When TaSe2 (P63/mmc) is calculated with PBE+D3(BJ), the density of states within about 0.2 eV of the Fermi level is 0.774 states/eV per atom.
When a freestanding sheet of ZrPtSb<sub>2</sub>Br<sub>2</sub> (Pm) (2-layer slab) is calculated with PBE (remark: doubtful: the cells may differ in a second way, such as a distortion that only some of them made, so their differences needn't come from the stated change), the density of states within about 0.2 eV of the Fermi level is 0.522 states/eV per atom.
We ran PBEsol on a (100)-oriented surface of YRh<sub>2</sub>Si<sub>2</sub> (I4/mmm) (film thickness 6.0 Å) and found that its density of states within about 0.2 eV of the Fermi level is 0.579 states/eV per atom.
We ran optB88-vdW on a thin (111)-oriented layer of AlCu<sub>3</sub> (thickness ≈ 8 Å) (remark: doubtful) and found that its density of states within about 0.2 eV of the Fermi level is 0.384 states/eV per atom.
When a (10-11)-oriented surface of FePt<sub>2</sub>Ni<sub>2</sub> (R-3m) (film thickness 6.9 Å) is calculated with PBEsol, the density of states within about 0.2 eV of the Fermi level is 1.443 states/eV per atom, the spin polarisation near the Fermi level is -39.40 % and the largest spin moment on one atom is 2.776 μB.
We ran PBEsol on a (110)-oriented surface of HfTiGe<sub>2</sub>Si<sub>2</sub> (F222) (film thickness 8.6 Å) and found that its density of states within about 0.2 eV of the Fermi level is 0.625 states/eV per atom.
We ran WC on a (10-10)-oriented surface of ordered Ta<sub>0.5</sub>Nb<sub>0.5</sub>N (P-3m1) (film thickness 10.0 Å) and found that its density of states within about 0.2 eV of the Fermi level is 0.406 states/eV per atom.
When a freestanding sheet of ZrSnTe<sub>4</sub> (P2/m) (2-layer slab) is calculated with rev-vdW-DF2, the density of states within about 0.2 eV of the Fermi level is 0.387 states/eV per atom.